Calculated properties

Compound & Symmetry & System & Theory & Remark & Result \\
\hline
Na₆O₂S & No. 162 & - & LDA & - & mean electron effective mass 0.28 electron masses \\
SnSiO4 & P63 & - & HSE06 & - & formation energy -2.1 eV per atom \\
Ba₂TlTaO₆ & No. 225 & - & HSEsol & - & calculated band gap 4.2 eV \\
Sc₂SiSe & No. 166 & - & MACE-MPA-0 (machine-learned potential) & - & lowest optical phonon at the zone centre (negative if imaginary) 158.6 cm⁻¹ \\
CsKLi₂ZrS₄ & No. 3 & - & DD-RSH-CAM & - & calculated band gap 5.2 eV \\
NiCu₂ & No. 139 & -1.6% uniaxial strain along [110] & r2SCAN & - & lowest optical phonon at the zone centre (negative if imaginary) 155.3 cm⁻¹ \\
Ru2CoAl3 & P4/mmm & - & r2SCAN & - & formation energy -0.7 eV per atom \\
ScCo₂Ag & No. 123 & - & MACE-MPA-0 (machine-learned potential) & - & shear modulus (Hill average) 49.09 GPa; Young's modulus (Hill average) 130.7 GPa; elastic constant C11 179.8 GPa; elastic constant C12 97.58 GPa; elastic constant C13 115.3 GPa; elastic constant C33 146.2 GPa \\
SnMoSe4 & Cm & - & rVV10 & - & density of states within about 0.2 eV of the Fermi level 0.495 states/eV per atom; shear modulus (Hill average) 15.05 GPa; Young's modulus (Hill average) 39.69 GPa; Poisson's ratio (Hill average) 0.318 \\
NaBiTi2O6 & R3 & - & PBEsol & doubtful: two programs disagree under PBEsol & formation energy -2.5 eV per atom \\
SnGe₅ & No. 44 & +3% biaxial strain in the (010) plane & HSE06 & doubtful & calculated smallest direct gap 0.216 eV \\
GaAlBP₃ & No. 156 & -0.75% biaxial strain in the (0001) plane & DSH & - & calculated band gap 1.6 eV \\
SO2 & C2/c & - & DD-RSH-CAM & - & calculated band gap 4.6 eV \\
half-Heusler DyPdBi & - & - & PET-OMat-S (machine-learned potential) & not the ground state; without LO-TO splitting & highest zone-center phonon frequency 134 cm⁻¹ \\
NiCu₂Si & No. 139 & - & HSE06 & - & lowest optical phonon at the zone centre (negative if imaginary) 130.9 cm⁻¹ \\
Sc₂HfCu & No. 123 & +0.5% uniaxial strain along [001] & HSE06 & - & volume 21 Å³ per atom \\
TaRu3Ge2 & P4/mmm & -0.8% uniaxial strain along [001] & r2SCAN & doubtful & energy relative to the unstrained cell 0.615 meV/atom \\
HfNb3S8 & C2/m & - & r2SCAN+D3(BJ) & - & lowest optical phonon at the zone centre (negative if imaginary) 83.61 cm⁻¹ \\
BaHBrCl & No. 6 & - & SevenNet-l3i5 (machine-learned potential) & - & volume 28 Å³ per atom \\
Sr₃S₂Se & No. 164 & - & MS-B86bl & - & hole mass (harmonic mean over directions) 0.621 m_e \\
In₃Al₄P₃As₄ & No. 160 & - & PBEsol & - & formation energy -0.3 eV per atom \\
CaHgO₂ & No. 194 & - & vdW-DF2 & - & elastic constant C13 45.37 GPa; elastic constant C33 223.6 GPa; elastic constant C44 5.14 GPa; Poisson's ratio (Hill average) 0.374 \\
CaHOF & R3m & -0.8% biaxial strain in the (0001) plane & HSE06 & without LO-TO splitting & highest zone-center phonon frequency 3735 cm⁻¹ \\
YNi₄Cu & No. 216 & - & PBEsol+DMFT & - & calculated band gap 0.0 eV \\